Calculated properties

At the r²SCAN level, the neutral Ba vacancy in double perovskite Ba<sub>2</sub>MgMoO<sub>6</sub> (at the Ba-rich extreme) shows an E<sub>form</sub> of 9.83 eV.

At the r²SCAN level, the neutral Ag vacancy in Ag<sub>2</sub>PdCr<sub>2</sub>S<sub>6</sub> (C2/m) (at the Ag-rich extreme) shows an E<sub>form</sub> of 0.84 eV.

According to r²SCAN, a neutral Fe vacancy in Fe4Ge (I4/m) (Fe-rich) has an E<sub>form</sub> of 1.31 eV.

According to r²SCAN, the neutral Se vacancy in rocksalt scandium monoselenide (at the Se-rich extreme) has an E<sub>form</sub> of 4.07 eV.

According to r²SCAN, the neutral Ru vacancy in TiV<sub>2</sub>Ru (Immm) (at the Ru-rich extreme) has an E<sub>form</sub> of 3.63 eV.

At the r²SCAN+rVV10 level, the neutral Te vacancy in hafnium pentatelluride (Cmcm) (8f position, fractional coordinates 0, 0.43, 0.65, tellurium-rich environment) shows an E<sub>form</sub> of 0.78 eV.

According to r²SCAN, the neutral vanadium vacancy in V<sub>5</sub>Ge<sub>3</sub>B (P6<sub>3</sub>/mcm) (4d site at (1/3, 2/3, 0), V-rich limit) has an E<sub>form</sub> of 1.48 eV.

At the r²SCAN level, a neutral Ge vacancy in FeCo2Ge2 (Pmma) (site 2f at 0.25 0.5 0.8, Ge-rich) (remark: ends as Co on Ge's site beside a vacancy of Co) shows an E<sub>form</sub> of 1.75 eV.

According to r²SCAN, the neutral Rh vacancy in Ca<sub>3</sub>Rh<sub>2</sub>Ga<sub>3</sub> (Pnma) (at the Rh-rich extreme) has an E<sub>form</sub> of 2.27 eV.

According to r²SCAN+rVV10, the neutral Mo vacancy in ZnMoTeO<sub>6</sub> (P2<sub>1</sub>2<sub>1</sub>2) (at the Mo-rich extreme) has an E<sub>form</sub> of 10.61 eV.

At the r²SCAN level, the neutral Zn vacancy in Na<sub>2</sub>ZnS<sub>2</sub> (Ibam) (at the Zn-rich extreme) shows an E<sub>form</sub> of 3.27 eV.

According to r²SCAN, the neutral N vacancy in Ti<sub>2</sub>InN MAX phase (at the N-rich extreme) has an E<sub>form</sub> of 4.76 eV.

According to r²SCAN+rVV10, the neutral K vacancy in K<sub>4</sub>PdP<sub>2</sub>S<sub>8</sub> (P-1) (under K-rich conditions, 2i site with fractional coordinates 0.3, 0.33, 0.14) has an E<sub>form</sub> of 3.97 eV.

At the r²SCAN level, the neutral Mn vacancy in Heusler Ni<sub>2</sub>MnAl (at the Mn-rich extreme) (remark: ends as Ni on Mn's site beside a vacancy of Ni) shows an E<sub>form</sub> of 1.69 eV.

According to r²SCAN, the neutral Au vacancy in BaAu<sub>3</sub>Ge (P4/nmm) (Wyckoff position 4e at (0, 0, 0.5), Au-rich limit) has an E<sub>form</sub> of 0.23 eV.

According to r²SCAN, the neutral Ir vacancy in Ir<sub>2</sub>Si (Pnma) (Ir-rich growth conditions, 4c site at fractional coordinates (0.02, 0.25, 0.2)) has an E<sub>form</sub> of 0.89 eV.